Crystal	System	Functional	Remark	Result
L12 LaPb3	r2SCAN structure	HSE06	-	ballistic conductance per unit area across the (001) plane 0.712 ×10¹⁵ S/m²; ballistic conductance per unit area across the (110) plane 0.696 ×10¹⁵ S/m²; ballistic conductance per unit area across the (111) plane 0.687 ×10¹⁵ S/m²
low-density amorphous InGaZnO4 (5.53 g/cm³)	Zn atom (with a share of the trapped electrons; neighbours O at 2.01, 2.05 and 2.14 Å; nearest metal Ga at 2.42 Å; 3.24 Å from the defect) at interstitial H (charge -1; as a hydroxyl; nearest metals Zn at 2.4 Å, Zn at 2.6 Å, In at 2.8 Å, Zn at 3.2 Å and In at 3.3 Å)	r2SCAN	not checked against measurements; a learned potential made the glass; metals trap two of the electrons, and in HSE06 such forms are almost never as stable as charge +1; without the cell's charged background, about 0.2 eV higher per unit of positive charge; with the core hole its sign may differ	initial-state Zn 1s core-level binding energy shift relative to the Zn average in the defect-free film 0.72 eV; change in the atom's initial-state Zn 1s binding energy on introducing the defect 0.65 eV
the first intermediate in the aqueous cleavage of the Ge-Si bond of GeH(OH)2-SiH3 (a cluster model of SiGe) by HF	3 further explicit waters, etchant at 1 mol/L, associative path; at this point: adduct	B3LYP-D4/C-PCM	-	Ge–Si distance to the leaving group 2.386 angstrom; germanium–fluorine distance in the new bond 2.099 angstrom; new bond–leaving group bond angle 87 degrees
molybdenum (110) surface with adsorbed C2H5	1.12 nm² cell	r2SCAN+rVV10//rev-vdW-DF2	-	E_f per adsorbate at 0.9 nm⁻² (average, referenced to CH4(g) and H2(g)) 0.38 eV; E_f per adsorbate at 1.8 nm⁻² (average, referenced to CH4(g) and H2(g)) 0.40 eV; E_f per adsorbate at 2.7 nm⁻² (average, referenced to CH4(g) and H2(g)) 0.42 eV; E_f per adsorbate at 3.6 nm⁻² (average, referenced to CH4(g) and H2(g)) 0.44 eV; E_f per adsorbate at 4.5 nm⁻² (average, referenced to CH4(g) and H2(g)) 0.56 eV; E_f per adsorbate at 5.3 nm⁻² (average, referenced to CH4(g) and H2(g)) 0.61 eV
amorphous In-Ga oxide (In:Ga = 2:1)	In atom (bonded to 6 O at 2.08 to 2.50 Å), defect-free, quenched sample 2	HSE06 on r2SCAN geometries	such values missed their lab check, which had only other elements; a learned potential made the glass	C_Q (e²qQ/h) of ¹¹⁵In 248 MHz
N–Bi pair (neutral atoms, isolated)	lowest electronic state found, spin-unrestricted	scalar-relativistic r2SCAN	-	twice the total spin projection (2S_z) at 0.2 Å 2; twice the total spin projection (2S_z) at 0.25 Å 2; twice the total spin projection (2S_z) at 0.3 Å 2; twice the total spin projection (2S_z) at 0.35 Å 2; twice the total spin projection (2S_z) at 0.4 Å 2; twice the total spin projection (2S_z) at 0.45 Å 2
amorphous NbSi2	melt-quenched	PBEsol	a learned potential made the glass	representative Nb-to-nearest-Nb distance 3.08 angstrom; typical Nb-to-nearest-Si distance 2.55 angstrom; representative Si-to-nearest-Si distance 2.43 angstrom
Si(CH3)3(OC(CF3)(CHC(CF3)(O))) adsorbed on Ru(0001)	-	r2SCAN+rVV10//rev-vdW-DF2	the same calculation in rev-vdW-DF2 missed its lab check	adsorption energy, with more negative values meaning stronger binding -3.53 eV; formation energy relative to CH4(g), SiH4(g), H2O(g), HF(g) and H2(g) 7.19 eV